r2SCAN run on zirconium tantalum nitride ZrTa₃N₆ (space group No. 11), (301̄) surface finished: E_vac − E_F = 4.7 eV
r2SCAN run on zirconium gallium carbide Zr₄GaC₂ (space group No. 194), (101̄0) surface finished: E_vac − E_F = 3.2 eV
r2SCAN run on Ti₅Sn₄ intermetallic (space group No. 193), (0001) surface finished: E_vac − E_F = 3.9 eV
r²SCAN+rVV10 run on Sr₃Ir intermetallic (space group No. 62), (010) surface finished: E_vac − E_F = 2.6 eV
r2SCAN run on Mg5Ag3 (space group I4/mcm), (001) surface finished: E_vac − E_F = 3.7 eV
r2SCAN run on molybdenum beryllium boride Mo₂Be₃B₂ (space group No. 12), (001) surface finished: E_vac − E_F = 4.0 eV
r2SCAN run on CrRh₆Ga₅ intermetallic (space group No. 65), (132) surface finished: E_vac − E_F = 4.8 eV
r2SCAN run on ordered Hf₀.₇₅Zr₀.₂₅N(101̄0) (space group No. 194) finished: E_vac − E_F = 2.8 eV